Calculated properties

Within DFT-PBEsol, substitutional Bi on the Al site at the 1/2⟨110⟩ 60° dislocation in Al (space group Fm$\bar{3}$m) (Burgers vector 1/2⟨110⟩, line along ⟨110⟩, glide plane (111), one defect per 8.5 Å of line) is found to have a Bi nearest-neighbour distance in bulk of 2.93 Å and a net charge on the bismuth atom from Löwdin population analysis, in the bulk of 0.32 e.